Calculations on cubic PuRh₃ (Pm3̄m) with HSE06 (remark: doubtful: the cells may be in different spin or electronic states, so their differences needn't come from the stated change) yield a density of electronic states g(E) within roughly 0.2 eV on either side of the Fermi level of 1.648 states/eV per atom and a Fermi-surface average of v_F of 2.995 10⁵ m/s. Calculations on tetragonal Ca₂Ni₄AgBi₃ (P4̄m2) with r2SCAN+rVV10 yield a density of electronic states g(E) within roughly 0.2 eV on either side of the Fermi level of 0.528 states/eV per atom. Calculations on trigonal VFeGaC (P3̄m1) with HISS yield a density of electronic states g(E) within roughly 0.2 eV on either side of the Fermi level of 0.221 states/eV per atom, a degree of spin polarisation around E_F of 14.58 % and a maximum local spin moment of 2.389 Bohr magnetons. With SOGGA11, we obtain for tetragonal BaAgGa₆ (P4/mmm) (remark: doubtful) a density of electronic states g(E) within roughly 0.2 eV on either side of the Fermi level of 0.340 states/eV per atom. Calculations on In2AgP (Cmcm) (on the lattice of Na2AgP) with PBEsol yield a density of electronic states g(E) within roughly 0.2 eV on either side of the Fermi level of 0.394 states/eV per atom. Calculations on trigonal HfTaSnTe₆ (P3m1) (uniaxial [112̄0] strain of +2%) with MVS yield a density of electronic states g(E) within roughly 0.2 eV on either side of the Fermi level of 0.312 states/eV per atom. With PBEsol+SOC, we obtain for tetragonal Co₂NiAl (P4/mmm) a density of electronic states g(E) within roughly 0.2 eV on either side of the Fermi level of 1.193 states/eV per atom, a maximum local spin moment of 1.373 Bohr magnetons and a maximum on-site orbital magnetic moment (absolute value) of 0.078 Bohr magnetons. Calculations on orthorhombic TiB (Pnma) with PBEsol yield a density of electronic states g(E) within roughly 0.2 eV on either side of the Fermi level of 0.500 states/eV per atom. Calculations on Rh with WC yield a density of electronic states g(E) within roughly 0.2 eV on either side of the Fermi level of 1.325 states/eV per atom and a Fermi-surface average of v_F of 6.066 10⁵ m/s. With SCAN, we obtain for cubic RuCuP (F4̄3m) a density of electronic states g(E) within roughly 0.2 eV on either side of the Fermi level of 0.476 states/eV per atom and a Fermi-surface average of v_F of 6.381 10⁵ m/s. With PBEsol, we obtain for orthorhombic MnCoNi₆ (Pmm2) (+1.5% strain along [001], no Poisson relaxation) a density of electronic states g(E) within roughly 0.2 eV on either side of the Fermi level of 1.192 states/eV per atom, a degree of spin polarisation around E_F of -56.21 %, a maximum local spin moment of 3.072 Bohr magnetons, a strain energy E_s of 2.388 meV atom⁻¹ and a σ_uniaxial (tensile > 0) of 4.914 GPa. With PBEsol, we obtain for orthorhombic SrIr₂B₂ (Fddd) (biaxial ε_∥ = +4.5%, (001) plane) a density of electronic states g(E) within roughly 0.2 eV on either side of the Fermi level of 0.253 states/eV per atom, a strain energy E_s of 44.45 meV atom⁻¹ and an avg. in-plane stress (+ = tension) of 9.913 GPa. Calculations on WTa2Si2C5 (R3m) with PBEsol yield a density of electronic states g(E) within roughly 0.2 eV on either side of the Fermi level of 0.385 states/eV per atom. With LDA (VWN), we obtain for ErZrBi (P4/nmm) (remark: doubtful) a density of electronic states g(E) within roughly 0.2 eV on either side of the Fermi level of 5.019 states/eV per atom. With r2SCAN, we obtain for tetragonal Ti₅Co₄Ag (P4/mmm) a density of electronic states g(E) within roughly 0.2 eV on either side of the Fermi level of 0.624 states/eV per atom, a degree of spin polarisation around E_F of 54.97 % and a maximum local spin moment of 1.238 Bohr magnetons. Calculations on hexagonal HfAuB₄ (P6/mmm) with WC yield a density of electronic states g(E) within roughly 0.2 eV on either side of the Fermi level of 0.325 states/eV per atom.